First-principles data

## BaTiGe2O7 in C2
r²SCAN results
ΔE(VB1–VB2): 0.12 eV

## LiPbScO4 in Imma
r²SCAN results
ΔE(VB1–VB2): 0.03 eV

## C12H11BrO4S in P-1
r2SCAN+rVV10 results
ΔE(VB1–VB2): 0.18 eV

## SrRhNpO6 in P-31c
r²SCAN results
ΔE(VB1–VB2): 0.00 eV

## BaCdIn2Cl6 in R-3
r2SCAN+rVV10 results
ΔE(VB1–VB2): 0.22 eV

## C7H5Br2O2Re in P2_1/m
r2SCAN+rVV10 results
ΔE(VB1–VB2): 0.00 eV

## K4Au6S5 in P-62c
r2SCAN+rVV10 results
ΔE(VB1–VB2): 0.00 eV

## Na3H2F in P-3m1
r²SCAN results
ΔE(VB1–VB2): 0.00 eV

## Ba2TeS in R-3m
r2SCAN+rVV10 results
ΔE(VB1–VB2): 0.00 eV

## InAsO4 in I4_1/amd
r²SCAN results
ΔE(VB1–VB2): 0.05 eV

## Ta9O21(AsO4) in I-4
r²SCAN results
ΔE(VB1–VB2): 0.02 eV

## Li2GeTeO6 in R3
r²SCAN results
ΔE(VB1–VB2): 0.01 eV